Compound	Symmetry	System	Functional	Result
trigonal Ba₃F₆K	P3̄m1, No. 164	treated as non-magnetic	rev-vdW-DF2	volume 25.5 Å³/atom
KNbWO6	R3m	-	DFT-r2SCAN	density 5.63 g/cm³; energy above competing phases 42 meV/atom; cohesive energy 6.15 eV/atom